rVV10 run on Sn4C9Si3 in P3m1, 2 GPa finished: average volume per atom = 13.0 Å³ per atom
HSE06@PBE run on SnGeSeTe, two-dimensional structure, in-plane uniaxial ε = -1.6%, ⊥ shortest lattice translation finished: theoretical band gap Eg = 0.96 eV
r2SCAN meta-GGA run on InGaPAs in R3m finished: average volume per atom = 24.2 Å³ per atom
DFT (PBEsol) run on Ni6PtMn in P4/mmm finished: density of states within about 0.2 eV of the Fermi energy = 1.477 states/eV per atom, spin polarisation near the Fermi level = -40.20 %, maximum local spin moment = 3.074 Bohr magnetons
DFT (PBEsol) run on HfGeSi2O8 in Imm2, +2% biaxial strain in the (001) plane finished: a-axis lattice constant = 6.290 Å, b-axis lattice constant = 6.523 Å, lattice parameter c = 5.743 Å, mass density = 6.135 g cm⁻³, mean NN distance = 1.817 Å, shortest Si–neighbor distance in the first coordination shell = 1.755 Å
LAK run on Pb2OS in P-4m2 finished: reciprocal of the direction-averaged inverse hole effective mass = 1.155 m₀
SCAN run on Hf3WFe8 in P3m1 finished: density of states within about 0.4 eV of the Fermi energy = 0.747 states/eV per atom, spin polarisation near the Fermi level = 7.34 %, maximum local spin moment = 2.436 Bohr magnetons
AM05 run on MoVTaSi6 in P2 finished: density of states within about 0.2 eV of the Fermi energy = 0.406 states/eV per atom